Computed values

- the reaction Ru(C2H5)Cp(CO)2* + O* → Ru(C2H5)Cp(CO)* + CO2* on Ru(10-15) precovered with 5.9 O per nm², 1.69 nm² cell: optB88-vdW//rev-vdW-DF2 (remark: the same calculation in rev-vdW-DF2 missed its lab check on clean surfaces' barriers; the layer rearranges into a higher form than its reference, and a lower one may exist; the barrier may be far too high, as the path may not begin at the reactant's lowest pose; the search may have missed a lower arrangement of the layer; the barrier may be too low, as DFT didn't follow the whole path; DFT didn't follow the whole path) activation barrier from the separately adsorbed reactants 1.32 eV
- reaction Zr(CH2)* → Zr* + CH2* on Al-terminated D023-ZrAl3(110): harmonic transition-state theory on optB88-vdW//rev-vdW-DF2 (remark: the same calculation in rev-vdW-DF2 missed its lab check on barriers) log10 of the forward rate constant in s⁻¹ (200 °C) 4.0, log10 of the forward rate constant in s⁻¹ (300 °C) 5.5, log10 of the forward rate constant in s⁻¹ (400 °C) 6.6, log10 of the backward rate constant in s⁻¹ (300 °C, per site at unit coverages) 5.5